crystal  space group  case  theory  remark  result
Al₂MoW₅  P-4m2  -  PET-OMat-S (machine-learned potential)  -  polycrystalline shear modulus in the Voigt-Reuss-Hill approximation 117.1 GPa; VRH Young's modulus 302.1 GPa; elastic stiffness c11 467.1 GPa; elastic stiffness c12 137.0 GPa; elastic stiffness c13 116.3 GPa; elastic stiffness c33 480.3 GPa
ZnHgCd₂Te₄  Amm2  -  HSE  -  computed band gap Eg 1.10 eV
Zn₇Mg₂Sr₃(1 0 0) surface  C2/m  9.3 Å thick film  SG4  -  density of electronic states g(E) within roughly 0.2 eV on either side of the Fermi level 0.587 states/eV per atom
RhLiRb₂H₆  P-3m1  V_Li⁰ defect, 60 atoms per supercell  HISS  -  computed widest DOS gap near the Fermi level EF 3.073 eV; computed E_gap (HOMO-LUMO) 0.846 eV; net magnetic moment of the simulation cell (spin only) 1 Bohr magnetons; largest single-site spin moment (m_max) 0.150 Bohr magnetons
Mg3ZnSi2O8  P-3m1  In substituting for Si, 1 in 6  r²SCAN  -  net magnetic moment of the simulation cell (spin only) 0.999 Bohr magnetons; largest single-site spin moment (m_max) 0.135 Bohr magnetons
Al₃Au₄La₂Si  P-4m2  -  HLE17  -  density of electronic states g(E) within roughly 0.4 eV on either side of the Fermi level 0.965 states/eV per atom
Fe₂BaH₆(10-11) surface  P6/mmm  12.3 Å thick film  GAM  doubtful: it includes the strain energy of another functional's geometry  γ_surf 0.45 J/m2
Zn₂NiFe  P4mm  Fe_Zn⁰ defect (next to 4 Ni and 8 Zn), 32 atoms per supercell  GGA-PBEsol  doubtful  net magnetic moment of the simulation cell (spin only) 23.53 Bohr magnetons